Calculated properties

| compound | system | theory | remark | reaction energy of the ligand's uptake [eV] |
|---|---|---|---|---|
| β-ZrF4 (-111) facet | reaction ZrI* + F* + HI(g) → ZrI2* + HF(g) at a top Zr atom (originally bonded to 6 F), surface unit cell of 1.80 nm² | RPBE//r2SCAN+rVV10 | not checked against measurements | 1.14 |
| HfF4(100) with one added HfF4 unit | reaction Hf(HCOO)* + F* + HCOOH(g) → Hf(HCOO)2* + HF(g) at the added Hf atom (originally bonded to 6 F), 1.52 nm² cell | ωB97M-V//r2SCAN+rVV10 | not checked against measurements | -0.71 |